Calculations on Zr on Al's site in alpha-Al2O3 (R-3c) (charge 0, spin 1/2, about C1 symmetry, nucleus: Al with 6 O at 1.83 to 1.98 Å, 3.64 Å from the atom with the most spin) with r2SCAN on HSE06 geometries yield a quadrupole coupling constant C_Q(²⁷Al) of -3.04 MHz and a net unpaired spin inside the atomic Voronoi polyhedron of 0.004 electrons.
Calculations on the complex formed by a hydrogen interstitial defect and a native nitrogen interstitial (H_i–N_i) in aluminum nitride (charge +1, spin 1/2, about C1 symmetry, nucleus: Al with 4 N at 1.84 to 1.88 Å, 1.86 Å from the atom with the most spin) with PBEsol on HSE06 geometries yield a quadrupole coupling constant C_Q(²⁷Al) of 7.04 MHz and a net unpaired spin inside the atomic Voronoi polyhedron of 0.000 electrons.